DFT results

Calculations on Au$_3$Y$_4$Sb (I4/mmm) with PET-MAD-S 1.6 (machine-learned potential) yield a V/N of 24.1 A^3/atom.
Calculations on Tl$_2$Ba$_3$O$_6$ (I4/mmm) with SevenNet-0 (machine-learned potential) yield a V/N of 19.3 A^3/atom.
Calculations on Ba2PbO2S2 (P21/m) with MACE-MPA-0 (machine-learned potential) yield a compression modulus of 30 GPa.
Calculations on NaHCl2 (Pnnm) (+4.5% uniaxial strain along [010], other dimensions held) with r²SCAN yield a calculated band gap E$_g$ of 6.30 eV.
Calculations on Fe3Ni2 (P4/mmm) (+0.8% uniaxial strain along [100]) with MACE-MPA-0 (machine-learned potential) yield a V/N of 11.6 A^3/atom.
With r²SCAN, we obtain for PbIrNb (F-43m) a V/N of 20.7 A^3/atom.
Calculations on CaBr$_2$ (Pnma) with HSE yield a G$_H$ of 6.77 GPa, a polycrystalline Young's modulus (Hill) of 16.95 GPa, a Voigt-Reuss-Hill Poisson ratio ν$_{VRH}$ of 0.252, a polycrystalline longitudinal sound velocity of 2.546 km/s, a polycrystalline transverse sound velocity of 1.466 km/s and a Debye temperature (elastic) of 148.0 K.
With GGA-PBEsol, we obtain for NbTaK$_2$O$_6$ (Cm) (uniaxial strain ∥ [001]: +1%) a V/N of 12.8 A^3/atom.
Calculations on CaIrO3-type Al$_2$O$_3$ with RPA@r²SCAN yield a ΔH$_f$ of -3.12 eV per atom. Experimentally, Al2O3 (alpha, R-3c) has a formation enthalpy of -400 kcal/mol (298 K).
With r²SCAN, we obtain for GaHgLa (P6$_3$/mmc) (at the lattice parameters of LaZnGa) a DOS near E$_F$ (about ±0.2 eV) of 0.637 states/eV per atom.
Calculations on AlMo (C2/m) with r²SCAN yield a lattice parameter a of 8.896 Å, a b-axis length of 4.515 Å, a cell length c of 5.431 Å, a ρ$_{calc}$ of 6.713 g/cm^3, a mean NN distance of 2.658 Å and an interaxial angle β in the conventional cell of 123.2 deg.
With PET-OMat-S (machine-learned potential), we obtain for In$_2$Ti$_6$N (P-3m1) (at 4.5 GPa) a V/N of 15.8 A^3/atom.
With GGA-PBEsol, we obtain for In$_3$SiCP$_2$N (Pm) a ΔH$_f$ of 0.13 eV per atom.
With HSE, we obtain for Pb2Si2CGe3 (Cmm2) a DOS near E$_F$ (about ±0.2 eV) of 0.299 states/eV per atom.
Calculations on Sn$_2$Pd$_3$Ag$_3$ (R3m) ([0001]–[1-100] shear strain: +2.25%) with MACE-MPA-0 (machine-learned potential) yield an E$_{strained}$ − E$_{unstrained}$ of 0.479 meV per atom and a shear stress σ$_s$ of 0.386 GPa.
With GGA-PBEsol, we obtain for W2Ta3C5 (R-3m) a ΔH$_f$ of -0.32 eV per atom.
Calculations on GaYI$_2$Cl$_2$ (P-1) (under biaxial strain of -1% in the (001) plane) with rVV10 (remark: doubtful) yield an electron effective mass m* of 1.17 mₑ.
Calculations on CoCr$_3$ (Pm-3n) with PET-OMat-S (machine-learned potential) yield a ΔH$_f$ of 0.06 eV per atom.
With HSE, we obtain for Ir$_2$Co$_3$Si$_5$ (C2/m) a DOS near E$_F$ (about ±0.2 eV) of 0.308 states/eV per atom.
Calculations on Fe3Pd (Immm) with GGA-PBEsol yield a DOS near E$_F$ (about ±0.2 eV) of 0.820 states/eV per atom, an average electron speed at the Fermi level of 3.296 10⁵ m/s, a spin polarization ratio near the Fermi energy of -58.58 %, a maximum local spin moment of 2.691 μB and a local orbital moment on the most magnetic species of 0.050 μB.
With r²SCAN+D3(BJ), we obtain for C$_8$H$_7$NS$_2$ (P2$_1$) a ΔH$_f$ of -0.02 eV per atom.
With HSE, we obtain for Ca2LuPd7P3 (I-4m2) a ΔH$_f$ of -1.08 eV per atom.
Calculations on Ti3ZrS3Se5 (Cm) with r²SCAN+D3(BJ) yield a ΔH$_f$ of -1.46 eV per atom.
With GGA-PBEsol, we obtain for epsilon-Bi$_2$O$_3$ (ε = +2% along [100], all other strain components zero) a photon energy at which the absorption coefficient reaches 10 μm⁻¹ of 3.090 eV, an optical reflectance for 589 nm light of 21.13 %, a refractive index at 589 nm of 2.701, a k (589 nm) of 0.000, a refractive index at 193 nm of 2.027 and a k (193 nm) of 1.796. In experiments on unstrained Bi2O3 (monoclinic, P21/c), the refractive index is 2.45 (at 589 nm, only one index listed).
With GGA-PBEsol, we obtain for MgHgSi2As4 (Ama2) a V/N of 23.9 A^3/atom.
Calculations on Rb2SrF2I2 (I4/mmm) with GGA-PBEsol yield a ρ$_{calc}$ of 4.197 g/cm^3, a mean NN distance of 2.911 Å, a lattice parameter a of 4.845 Å, a cell length c of 18.55 Å and a mean bond length between the Sr site and its 4 nearest neighbours of 2.423 Å.
With r²SCAN, we obtain for PbSr$_4$O$_5$ (I4/mmm) a calculated band gap E$_g$ of 1.19 eV.
With LDA+U, we obtain for K$_2$H$_4$CoTe$_2$O$_{10}$ (P-1) (remark: doubtful) a V/N of 12.4 A^3/atom.
With WC, we obtain for SnCo$_4$U (F-43m) (ε = +1.5% along [111], all other strain components zero) a DOS near E$_F$ (about ±0.2 eV) of 1.285 states/eV per atom.
Calculations on Au$_4$Si$_2$TeSe$_5$ (Cm) with HSE yield a calculated smallest direct gap of 0.690 eV and a m$_h$* (harmonic average over directions) of 0.393 mₑ.
Calculations on ScSbSeTe$_2$ (R3m) with rVV10 yield a V/N of 30.0 A^3/atom.
Calculations on C$_3$H$_5$NTe$_2$ (P-1) (at 2 GPa) with PBEsol0 yield a calculated smallest direct gap of 3.400 eV.